Computed values

[HSE06] Sn3S5Se, substitutional bismuth impurity at the sulfur site (site 2 of 2) in a sheet, on 1 of 20 sublattice sites (remark: doubtful): electron affinity = 5.51 eV
[HSE06] CuZnAs in P63mc, (11-20) surface, 4.1 Å film: electron affinity = 5.57 eV
[HISS] CrSnO4(100) slab in I-4m2, 7.6 Å slab (remark: doubtful: this k-mesh is coarse for a metal): electron affinity = 4.73 eV
[r²SCAN] CsYbI3(001) slab in Pnma, 16.6 Å slab: electron affinity = 2.37 eV
[r²SCAN] AgCuSnTe3(010) slab in P2_1/m, 6.4 Å slab: electron affinity = 4.82 eV
[HSE06] Bi2SSe2, two-dimensional crystal (remark: doubtful): electron affinity = 5.26 eV
[optB88-vdW] Hf5S6Se4 in C2/m, two-dimensional crystal, thickness 1 layer: electron affinity = 5.22 eV
[r²SCAN] CsRbPdSe2(100) slab in Imm2, 3.8 Å slab: electron affinity = 3.05 eV
[SCAN+rVV10] Pb3SnS4(010) slab in P2_1/m, 10.3 Å slab: electron affinity = 3.70 eV
[PBEsol] silver aluminum disulfide (AgAlS2) in Pna2_1, (100) surface plane, 13.2 Å slab: electron affinity = 4.29 eV
[HSE06+D3] Ga2SnI6 in R3, two-dimensional crystal, N = 2 layers: electron affinity = 3.42 eV
[PBEsol] Al5P3As2(010) slab in Cm, 7.8 Å slab: electron affinity = 4.43 eV
[rSCAN] Sb2STe2, two-dimensional crystal (remark: doubtful): electron affinity = 4.55 eV
[r²SCAN] KNa2P(100) slab in Pmmn, 9.8 Å slab: electron affinity = 2.61 eV
[LDA] SrAg2Te2 in P-3m1, (10-11) surface, 14.2 Å film: electron affinity = 3.33 eV
[HSE06] Cs2TeCl4I2(101) slab in I4/mmm, 18.8 Å slab: electron affinity = 3.55 eV
[r²SCAN] YHBrI, two-dimensional crystal (remark: doubtful): electron affinity = 2.55 eV
[LDA] WMo4S4Se6 in Cm, two-dimensional crystal, N = 2 layers (remark: doubtful): electron affinity = 4.56 eV
[r2SCAN+rVV10] MgBi2Te4 in R-3m, sheet, 1 layer: electron affinity = 3.95 eV
[LDA] rock-salt SrS in Fm-3m, (001) surface, 12.0 Å film: electron affinity = 2.44 eV
[mTASK] WSTe in Pm, two-dimensional crystal, thickness 1 layer: electron affinity = 3.31 eV
[HSE06] Mg4CdTe5 in R3m, (11-20) surface, 9.1 Å film: electron affinity = 3.18 eV
[HSE06] Ag2HgGeSSe3(010) slab in Cm, 12.4 Å slab: electron affinity = 4.85 eV
[PBEsol] Sc2CrF8(110) slab in C2/m, 10.2 Å slab: electron affinity = 4.48 eV